[r2SCAN+rVV10] a bilayer of ZrSSe (Se-Zr-S from the bottom) on SnS2 with its upper layer shifted 1/6 of the cell's long diagonal from AbC CbA stacking, sites lettered from the bottom, anions in capitals, strained to a common lattice, AbC AcB is at 1/3 (remark: not checked against measurements): stacking energy with respect to AbC AcB = 40.26 meV per unit cell, interlayer distance between facing atomic planes = 3.464 Å, electrostatic potential step Δφ across the slab (vacuum above minus below) = 1.3 mV
[r2SCAN+rVV10] upper-layer-shifted SnSSe/PtSe2 bilayer, 7/12 of the long diagonal from AbC CbA, with SnSSe on top ordered Se-Sn-S from the bottom, site labels read bottom to top with capitals for anions, layers strained to one common lattice, AbC AcB stacking at 1/3 (remark: not checked against measurements): stacking energy with respect to AbC AcB = 2.79 meV per unit cell, interlayer distance between facing atomic planes = 3.202 Å, electrostatic potential step Δφ across the slab (vacuum above minus below) = -250.6 mV
[r2SCAN+rVV10] upper-layer-shifted SnSSe/ZrSe2 bilayer, 5/6 of the long diagonal from AbC CbA, with SnSSe on top ordered S-Sn-Se from the bottom, site labels read bottom to top with capitals for anions, layers strained to one common lattice, AbC AcB stacking at 1/3 (remark: not checked against measurements): stacking energy with respect to AbC AcB = 52.91 meV per unit cell, interlayer distance between facing atomic planes = 3.448 Å, electrostatic potential step Δφ across the slab (vacuum above minus below) = 331.9 mV
[LDA] a bilayer of BiTeI (Te-Bi-I from the bottom) in AbC CbA stacking, sites lettered from the bottom, anions in capitals (remark: not checked against measurements): stacking energy with respect to AbC AcB = 90.08 meV per unit cell, interlayer distance between facing atomic planes = 3.849 Å, electrostatic potential step Δφ across the slab (vacuum above minus below) = -568.0 mV
[r2SCAN+rVV10] HfSSe (S-Hf-Se from the top) on HfS2 halfway between AbC AcB and AbC BaC stacking, stacking sequence read from the bottom up, capital letters denote anions, lattice-matched by strain (remark: not checked against measurements): stacking energy with respect to AbC AcB = 13.25 meV per unit cell, interlayer distance between facing atomic planes = 3.238 Å, electrostatic potential step Δφ across the slab (vacuum above minus below) = 34.5 mV
[HSE06-D3(BJ) on r2SCAN+rVV10 geometries] bilayer CdCl2 (antiparallel, midway between AbC AcB and AbC BaC), anion positions in capital letters, lowest atomic plane first (remark: not checked against measurements; sensitive to the layer spacing, which this method didn't relax): stacking energy with respect to AbC AcB = 14.81 meV per unit cell
[rev-vdW-DF2] bilayer of PtSSe (Se-Pt-S from the bottom) on HfS2 in AbC BaC stacking, stacking sequence read from the bottom up, capital letters denote anions, lattice-matched by strain (remark: not checked against measurements; sensitive to the choice of valence shells): stacking energy with respect to AbC AcB = 17.75 meV per unit cell, interlayer distance between facing atomic planes = 3.102 Å
[optB86b-vdW] a bilayer of ZrSSe (S-Zr-Se from the bottom) on HfSe2 midway between AbC AcB and AbC BaC stacking, sites lettered from the bottom, anions in capitals, strained to a common lattice (remark: not checked against measurements; sensitive to the choice of valence shells): stacking energy with respect to AbC AcB = 10.33 meV per unit cell, interlayer distance between facing atomic planes = 3.141 Å
[r2SCAN+rVV10] an antiparallel bilayer of MgCl2 on HfS2 with its upper layer shifted 5/6 of the cell's long diagonal from AbC CbA stacking, sites lettered from the bottom, anions in capitals, strained to a common lattice, AbC AcB is at 1/3 (remark: not checked against measurements): stacking energy with respect to AbC AcB = 36.10 meV per unit cell, interlayer distance between facing atomic planes = 3.446 Å, electrostatic potential step Δφ across the slab (vacuum above minus below) = 79.2 mV
[r2SCAN+rVV10] HfSSe (Se-Hf-S from the top) on ZrS2 halfway between AbC AcB and AbC BaC stacking, stacking sequence read from the bottom up, capital letters denote anions, lattice-matched by strain (remark: not checked against measurements): stacking energy with respect to AbC AcB = 12.67 meV per unit cell, interlayer distance between facing atomic planes = 3.161 Å, electrostatic potential step Δφ across the slab (vacuum above minus below) = -26.6 mV
[r2SCAN+rVV10] an antiparallel bilayer of CdI2-type ZnBr2 on SnSe2 with its upper layer shifted 7/12 of the cell's long diagonal from AbC CbA stacking, sites lettered from the bottom, anions in capitals, strained to a common lattice, AbC AcB is at 1/3 (remark: not checked against measurements): stacking energy with respect to AbC AcB = 8.76 meV per unit cell, interlayer distance between facing atomic planes = 3.327 Å, electrostatic potential step Δφ across the slab (vacuum above minus below) = 86.3 mV
[r2SCAN+rVV10] a bilayer of SnSSe (S-Sn-Se from the bottom) on HfSe2 with its upper layer shifted 5/6 of the cell's long diagonal from AbC CbA stacking, sites lettered from the bottom, anions in capitals, strained to a common lattice, AbC AcB is at 1/3 (remark: not checked against measurements): stacking energy with respect to AbC AcB = 50.57 meV per unit cell, interlayer distance between facing atomic planes = 3.471 Å, electrostatic potential step Δφ across the slab (vacuum above minus below) = 314.0 mV
[optB86b-vdW] a bilayer of PtSSe (Se-Pt-S from the bottom) on ZrS2 in AbC BaC stacking, sites lettered from the bottom, anions in capitals, strained to a common lattice (remark: not checked against measurements; sensitive to the choice of valence shells): stacking energy with respect to AbC AcB = 18.35 meV per unit cell, interlayer distance between facing atomic planes = 3.065 Å
[r2SCAN+rVV10] an antiparallel bilayer of CdI2-type ZnBr2 on HfSe2 in AbC BaC stacking, sites lettered from the bottom, anions in capitals, strained to a common lattice (remark: not checked against measurements): stacking energy with respect to AbC AcB = 7.88 meV per unit cell, interlayer distance between facing atomic planes = 3.282 Å, electrostatic potential step Δφ across the slab (vacuum above minus below) = 52.4 mV, interlayer breathing mode of rigid layers = 27.0 cm-1, net electron gain of the top layer from the bottom layer = -1.20 ×10¹² cm⁻²